Calculated properties

phosphorus–technetium neutral-atom pair in isolation, b = 0 trajectory on the lowest electronic state found, as a function of relative translational energy by scalar-relativistic LDA (remark: not checked against measurements) → r_min(E = 1 eV) 1.574 Å, r_min(E = 3 eV) 1.526 Å, r_min(E = 10 eV) 1.411 Å, r_min(E = 30 eV) 1.234 Å, r_min(E = 100 eV) 0.998 Å, r_min(E = 300 eV) 0.770 Å